At the MACE-MPA-0 (machine-learned potential) level, FeCo2Sn [P4/mmm] (+1.6% biaxial strain in the (001) plane) shows an average volume per atom of 13 Å3/atom.

According to HSE, HgBiAsSe [R3m] (remark: doubtful: it includes the strain energy of another functional's geometry) has a formation energy of 0.0 eV atom⁻¹.